{"formula": "H1 Na1 O1", "sg": "Cmc21", "xc": "r2SCAN meta-GGA", "static dielectric constant": 7}
{"formula": "ordered Cs1.5Rb0.5AuP", "sg": "Pm", "xc": "DFT (PBEsol)", "remark": "doubtful", "static dielectric constant": 15}
{"formula": "In2Al5As4P3", "sg": "R3m", "xc": "r2SCAN meta-GGA", "static dielectric constant": 11}
{"formula": "LiZn2AlSe4", "sg": "I-4", "xc": "r2SCAN meta-GGA", "static dielectric constant": 8}